formula; case; functional; length of the Mo–I bond that is cleaved in the reaction [Å]; Mayer bond order of the reaction's scissile Mo–I bond; length of the H–O bond that is cleaved in the reaction [Å]; Mayer bond order of the reaction's scissile H–O bond; distance between the Mo and O atoms that become bonded in the reaction [Å]; molybdenum-oxygen bond order from Mayer analysis for the bond that the reaction forms
MoI4···H2O2 precursor complex on the gas-phase protolysis pathway to Mo(OOH)I3 + HI; S = 1; ωB97X-D3(BJ); 2.58; 1.13; 0.98; 0.93; 2.33; 0.30